Calculated properties

With optB88-vdW, we obtain for a Ta-for-vanadium substitution in L10 VIr (1 in 16) (remark: doubtful: it includes the strain energy of another functional's geometry) a substitution energy E_sub of -0.28 eV. Calculations on Pb substituting for Li (site 1 of 2) in hexagonal LiO in P63/mmc (1 in 36) with WC (remark: doubtful: it includes the strain energy of another functional's geometry) yield a substitution energy E_sub of 5.09 eV. Calculations on a Cd-for-Ag substitution (site 1 of 3) in Pt3Ag5 in R-3m, #166 (1 in 20) with DFT (PBEsol) yield a substitution energy E_sub of -0.56 eV. With DFT (PBEsol), we obtain for Mg substituting for Ni in SrNiO3 in Pm-3m (1 in 8) (remark: doubtful) a substitution energy E_sub of -3.14 eV. Calculations on a Pb-for-As substitution in Sc5Co2As in Fmmm, #69 (1 in 4) with DFT (PBEsol) yield a substitution energy E_sub of 1.81 eV. With HSE06+D3(BJ), we obtain for an As-for-S substitution (next to 2 Mo and 1 V) in ZrMo2VS8 in Pmm2, #25 (1 in 16) (remark: doubtful: it includes the strain energy of another functional's geometry) a substitution energy E_sub of 2.00 eV. With r2SCAN meta-GGA, we obtain for a Sn-for-Ga substitution (4-fold site) in La2Au4AgGa3 in C222, #21 (1 in 9) a substitution energy E_sub of -0.22 eV. With r2SCAN meta-GGA, we obtain for a Bi-for-Sb substitution in pyrochlore calcium pyroantimonate (1 in 8) (remark: doubtful) a substitution energy E_sub of 2.80 eV. With r2SCAN meta-GGA, we obtain for a Ca-for-Hf substitution in CdI2-type hafnium ditelluride (1 in 9) (remark: doubtful: it includes the strain energy of another functional's geometry) a substitution energy E_sub of 0.21 eV. With PET-MAD-S 1.6 (machine-learned potential), we obtain for Pb substituting for Al (12-fold site) in CaRhAl5 in P4/mmm (1 in 20) a substitution energy E_sub of 0.15 eV. Calculations on a F-for-O substitution (site 1 of 3) in gamma-trititanium pentoxide (1 in 20) with DFT (PBEsol) (remark: doubtful: this method may have relaxed the cell to another structure than the given one) yield a substitution energy E_sub of 0.57 eV. Calculations on a Hg-for-Ga substitution in BaRh2GaAs in I4mm, #107 (1 in 5) with r2SCAN meta-GGA yield a substitution energy E_sub of 1.24 eV.